Calculated properties

[transition-state theory on rev-vdW-DF2//r2SCAN+rVV10 (no better than guessing on published processes)] TiN(111), with a full layer of NH in the places of the next N versus amorphous Si3N4 with 4.3 NH2 and 4.3 NH per nm², initial uptake of MoF6 with no inhibitor, precursor partial pressure 10 Pa (remark: this method missed its lab check on sticking probabilities; first steps on ideal surfaces, not a film's selectivity; one patch of a glass that a learned potential made; the slab has a lower form; this approach missed its lab check on selectivity; uptake on NH-covered TiN may be too high): log10 of the uptake rate on NH-covered TiN over that on Si3N4 (550 °C) = -1.7